First-principles data

We ran r2SCAN on In$_3$AgBa$_3$ (C2/m, No. 12) and found that its Ba 5d PDOS at E$_F$ (states/eV/Ba atom) is 0.85, its Ag 4d PDOS at E$_F$ (states/eV/Ag atom) is 0.071, its In 5s PDOS at E$_F$ (states/eV/In atom) is 0.036 and its In 5p PDOS at E$_F$ (states/eV/In atom) is 1.22.

We ran r2SCAN on La3Cd2As6 (C2/m) and found that its compression modulus is 70 GPa.

When C28H28CuN14 (P-1) is calculated with r2SCAN+rVV10, the stiffness matrix element C$_{44}$ is 4.9 GPa, the stiffness matrix element C$_{55}$ is 10.3 GPa, the stiffness matrix element C$_{66}$ is 7.9 GPa, the stiffness matrix element C$_{14}$ is -0.4 GPa, the stiffness matrix element C$_{15}$ is -2.2 GPa and the stiffness matrix element C$_{16}$ is -1.9 GPa.

We ran r2SCAN+rVV10 on CH3CoNa3O7P2 (P21/m) and found that its enthalpy of formation is -1.72 eV per atom.

When Nb$_2$Ti$_3$La$_2$Ba$_4$O$_{18}$ (R$\bar{3}$m, No. 166) is calculated with r2SCAN, the r²SCAN energy gap without spin-orbit interaction is 2.74 eV.

When MnPu$_2$H$_6$ (Fm$\bar{3}$m, No. 225) is calculated with r2SCAN, the Fermi-level density of states g(E$_F$) in the presence of SOC is 0.53 per eV per atom.

We ran r2SCAN on Al$_4$Rh$_3$Fe (P4/mmm, No. 123) and found that its enthalpy of formation is -0.92 eV per atom.

When GaMn$_4$Cr (C2/m, No. 12) is calculated with r2SCAN, the distance between nearest manganese atoms is 2.61 Å, the minimum Cr–Mn interatomic distance is 2.65 Å and the minimum Mn–Ga interatomic distance is 2.69 Å.

When PuBa3O6 (phase not stated) is measured, the formation enthalpy is -2997 kJ/mol, or -3.1062 eV/atom (single crystal, 298.15 K). When PuBa$_3$O$_6$ (P2$_1$/c, No. 14) is calculated with r2SCAN, the enthalpy of formation is -3.01 eV per atom.

We ran r2SCAN+rVV10 on MgSr$_2$SbAs (Cmc2$_1$, No. 36) and found that its energy separation between the two highest valence bands is 0.15 eV.

When AgSnSbTe3 (P21/m) is calculated with r2SCAN+rVV10, the average Bader volume of Ag is 20.1 Å^3, the average Bader volume of Sn is 26.2 Å^3, the average Bader volume of Sb is 25.4 Å^3 and the average Bader volume of Te is 36.2 Å^3.

When CoSb$_2$O$_6$ (P$\bar{3}$1m, No. 162) is calculated with r2SCAN+U, the zz component of the Co electric-field-gradient tensor in its principal axis system is 8.53 ×10²¹ V/m², the EFG asymmetry parameter η at the Co site is 0.00, the modulus of the cobalt nuclear quadrupole coupling e²Qq/h is 86.6 MHz, the highest-frequency Co NQR line is 18.6 MHz, the zz component of the Sb electric-field-gradient tensor in its principal axis system is 6.24 ×10²¹ V/m² and the EFG asymmetry parameter η at the Sb site is 0.00.

When SnRbPO$_4$ (P2$_1$/m, No. 11) is calculated with r2SCAN, the average Bader volume of Rb is 27.1 Å^3, the average Bader volume of Sn is 29.2 Å^3, the average Bader volume of P is 2.9 Å^3 and the average Bader volume of O is 17.4 Å^3.

We ran r2SCAN on In$_3$Rh$_5$ (Cmmm, No. 65) and found that its Rh 4d PDOS per atom integrated over occupied states is 8.4, its centroid of the occupied Rh 4d PDOS (E$_F$ = 0) is -2.20 eV, its In 5s PDOS per atom integrated over occupied states is 1.0, its centroid of the occupied In 5s PDOS (E$_F$ = 0) is -6.54 eV, its In 5p PDOS per atom integrated over occupied states is 2.0 and its centroid of the occupied In 5p PDOS (E$_F$ = 0) is -3.74 eV.

In the lab, BeTe (F-43m) shows a refractive index of 2.65 (at 589 nm). When BeTe (R$\bar{3}$m, No. 166) is calculated with r2SCAN shifted to the HSE06 gap + SOC, the n$_{⊥c}$ (λ = 589 nm) is 2.64 and the refractive index along the c axis at 589 nm is 2.56.

When Au$_2$Ca$_6$N (P2$_1$/c, No. 14) is calculated with r2SCAN, the bare plasma frequency ω$_{pl}$ is 2.48 eV, the Fermi velocity v$_F$ (rms) is 3.88 ×10⁵ m/s, the ρ$_0$ × λ is 33.4 ×10⁻¹⁶ Ω m², the smallest principal plasma frequency is 2.28 eV, the maximum plasma energy ħω_p is 2.58 eV and the resistivity–mean free path product along the best axis is 31.1 ×10⁻¹⁶ Ω m².